First-principles data

Ga3AgAs2Te2 (No. 115) | optPBE-vdW | computed band gap Eg: 0.00 eV
BaPtPb3 (I4mm) | PET-OMat-S (machine-learned potential) | B0: 49 GPa
Cu4SiGeTe6 (No. 8), -2.4% (100) biaxial strain | HSE06 | volume per atom: 25.8 Å³ per atom
Fe5RuPd4 (Cmmm), -1% biaxial strain in the (100) plane | r²SCAN | net spin moment: 1.72 Bohr magnetons per atom